First-principles data

diffusion of the interstitial O along the coincidence interface of Si-terminated CoSi2(111) with Ta-terminated WC-type TaN(0001) (7:12 lattice match, 10.9° rotation, strains of -2.2% and -2.2% in TaN) was studied in DFT-PBEsol (remark: the same calculation in r2SCAN missed its lab check; an idealized interface), where its segregation energy from the same defect in bulk CoSi2 (negative if bound) equals -1.64 eV.

Within PBEsol on HSE06 geometries, La on Hf's site next to Ta on Hf's site in HfO2 (space group Pca21) (charge +1, spin 1/2, about C1 symmetry, nucleus: Hf with 7 O at 2.00 to 2.32 Å, 2.08 Å from the atom with the most spin) (remark: a lower, rearranged state exists; the electron may be partly the host's own; the isotropic part lacks core polarization) is found to have an isotropic ¹⁷⁷Hf hyperfine coupling a of -15.6 MHz and an axial ¹⁷⁷Hf hyperfine coupling b (A∥ = a + 2b) of -0.80 MHz.

Within DFT-r2SCAN, dissolved Ca in Mo3Al (space group Pm-3n) (rich limits set by the pure elements or spontaneous vacancies, ignoring other compounds) (remark: this method missed its lab check; this route is in doubt) is found to have an equilibrium activation energy of diffusion by Mo vacancies, from its most stable site (Mo-rich) of 6.07 eV and an equilibrium activation energy of diffusion by Mo vacancies, from its most stable site (Al-rich) of 5.72 eV.

Within HSE06 on r²SCAN geometries, an O atom (bonded to 2 Ga and 1 Zn; 3.00 Å from the defect) at an O vacancy with one H 2.3 Å away (charge -1; as H on metal; the missing O was bonded to 2 Ga and 1 Zn; the metals nearest to the vacant site are Ga at 1.6 Å, Ga at 1.8 Å, Zn at 2.5 Å, Zn at 2.9 Å and Zn at 3.3 Å) in amorphous GaZnO_x (Ga/Zn = 1/5) (remark: such values missed their lab check; a learned potential made the glass; metals trap two of the electrons, and in HSE06 such forms are almost never as stable as charge +1) is found to have a quadrupole coupling C_Q of ¹⁷O of -3.74 MHz.

Within HISS, an O vacancy near the interface of HfO2 on GaAs(110) (3.2 Å into the amorphous HfO2 from interface 1, the upper (110) face of GaAs against HfO2, at a site bonded to 4 Hf, Fermi level at the VBM of GaAs, against O2 molecules) (remark: one site in one model; not checked against measurements) is found to have a formation energy (charge +1) of 6.07 eV and a formation energy (charge 0) of 6.69 eV.

H₂O* dissociation to OH* and H* on the Mo(321) surface at a Cp precoverage of 2.4 nm⁻² (cell cross-section 1.67 nm^2) was studied in RPBE//rev-vdW-DF2 (remark: the layer has a lower arrangement that the search missed; any barrier to entering the layer is left out), where its energy of the transition state relative to the gas-phase reactant equals 0.40 eV.

The reaction Ga-O + H2 → Ga-H + H-O of one molecule with one Ga-O bond in a-Ga₂O₃ (one representative bond, d(Ga–O) = 1.92 Å, forming ∠Ga–O–Ga = 113° and 115°, attacked Ga bound to 5 O, leaving O to 3 Ga) was studied in PBE0-D3(BJ) on r²SCAN+rVV10 geometries (remark: the same calculation in r2SCAN+rVV10 missed its lab check on reaction energies; a learned potential made the glass; other bonds change too; the search is unsure in glasses with a metal; reducing the cations instead may be far more favourable), where its reaction energy (from the free gas and the empty glass, negative if favourable) equals 0.98 eV.

A Zn atom (bonded to 4 O; to 5 O without the defect; 3.10 Å from the defect) at an O vacancy with one H 2.4 Å away (charge -1; as H on metal; the missing O was bonded to 1 In, 1 Ga and 2 Zn; the metals nearest to the vacant site are In at 1.7 Å, In at 1.9 Å, Ga at 2.5 Å, In at 2.5 Å and In at 3.4 Å) in a-InGaZnO (In:Ga:Zn = 3:2:1) was studied in DFT-r2SCAN (remark: not checked against measurements; a learned potential made the glass; it may ionize in a larger cell; metals trap two of the electrons, and in HSE06 such forms are almost never as stable as charge +1; without the cell's charged background, about 0.2 eV higher per unit of positive charge; with the core hole its sign may differ), where its initial-state Zn 1s binding-energy shift (relative to its element's mean in the defect-free film) equals -0.23 eV and its initial-state Zn 1s binding-energy shift (relative to the same atom without the defect) equals -0.14 eV.

Within LAK with a full core hole on r²SCAN geometries, an O atom (neighbours Ga at 1.82 Å (which has 4 O), Zn at 2.03 Å (4 O), In at 2.10 Å (6 O)) in amorphous phase of InGaZnO₄ (3 K/ps quench) (defect-free, melt-quenched sample 5, broadened by 1 eV, energy scale aligned to the experimental peak of ZnO) (remark: such values missed their lab check; a learned potential made the glass) is found to have an onset of the O K-edge absorption (where the cross-section reaches 0.25 Mb) of 532.21 eV, a centroid of the O K-edge absorption (over 528 to 548 eV) of 538.39 eV, a peak energy of the O K-edge absorption (1st of 2 peaks) of 534.1 eV and a peak energy of the O K-edge absorption (2nd of 2 peaks) of 538.7 eV.

Within r²SCAN+rVV10, a shorted capacitor of polar (Pca21) Hf0.5Zr0.5O2 (111) between Rh(111) electrodes (6 cation planes thick, ordered alloy, fcc Rh strained to fit the film, abrupt single-domain model, polarization counted from cubic fluorite, with 1 O added for each outermost cation at its top interface, polarized away from the top interface) (remark: the same calculation in HSE06 missed its lab check) is found to have an electron barrier (interface that the polarization points away from) of 2.83 eV, an electron barrier (interface that the polarization points toward) of 2.17 eV, a hole barrier (interface that the polarization points away from) of 1.69 eV and a hole barrier (interface that the polarization points toward) of 2.35 eV.

Within CCSD(T) with measured sublimation enthalpies, the reaction 1/2 [Cu(Me-amd)]2(g) + 1/4 O3(g) → Cu(s) + 3/4 HMe-amd(g) + 1/4 CH3NC(CH3)NCO(g) + 1/4 O2(g) (HMe-amd: N,N'-dimethylacetamidine, Me-amd: N,N'-dimethylacetamidinate) is found to have a reaction enthalpy at 298 K of -0.74 eV.

O interstitial (O_i) near the interface, o-Hf₀.₅Zr₀.₅O₂(100) on a-SiO₂ (0.4 Å into the orthorhombic Hf0.5Zr0.5O2 from interface 2, bonded to 1 Hf + 1 Si + 1 Zr at charge +2, bonded to 1 Hf + 1 Si + 1 Zr at charge -2) was studied in DFT-HSE06 (remark: one site in one model; the defect moves or rebonds away from this site; this method missed its lab check; includes rebonding), where its vertical level above valence band of orthorhombic Hf0.5Zr0.5O2 (charge +1 to 0) equals 3.95 eV, its relaxation energy after the vertical transition (charge +1 to 0) equals 2.47 eV and its mass-weighted displacement ΔQ between the charge states (+1/0) equals 5.2 amu^½ Å.